{"compound": "RhAgTe4", "space_group": "P2/m", "system": "neutral Te vacancy (4-fold site), 24-atom cell", "method": "r²SCAN", "D(E) averaged from about 0.4 eV below to about 0.4 eV above E_F [states/eV per atom]": 0.380}